Sc<sub>2</sub>SbSe in No. 123; r2SCAN; heat of formation: -1.4 eV per atom
Ta<sub>3</sub>TiV<sub>2</sub>C<sub>6</sub> in No. 156; PBEsol; electronic density of states near the Fermi level (within about 0.4 eV): 0.396 states/eV per atom; Hill-averaged shear modulus G<sub>H</sub>: 216.3 GPa; E<sub>VRH</sub>: 529.5 GPa; elastic modulus C<sub>11</sub>: 598.9 GPa; elastic modulus C<sub>12</sub>: 162.8 GPa; elastic modulus C<sub>13</sub>: 200.8 GPa